{"compound": "TiTaRu2", "space_group": "P4/mmm", "method": "PBEsol", "θD from the mean sound velocity [K]": 363.4}
{"compound": "Lu2InN3", "space_group": "P-3m1", "method": "PBEsol", "θD from the mean sound velocity [K]": 449.3}
{"compound": "L10 NbIr", "method": "PBEsol", "θD from the mean sound velocity [K]": 369.6}
{"compound": "MoRhAl2", "space_group": "P4/mmm", "method": "r2SCAN", "θD from the mean sound velocity [K]": 505.7}
{"compound": "marcasite-type ruthenium ditelluride", "method": "PBEsol", "θD from the mean sound velocity [K]": 339.0}
{"compound": "TiRhCoAl", "space_group": "P4mm", "method": "PBEsol", "θD from the mean sound velocity [K]": 444.3}
{"compound": "lutetium dihydride (LuH2)", "space_group": "Fm-3m", "system": "at the lattice parameters of LaH2", "method": "PBEsol", "θD from the mean sound velocity [K]": 264.5}
{"compound": "GeSi2", "space_group": "P3m1", "method": "PBEsol", "θD from the mean sound velocity [K]": 497.6}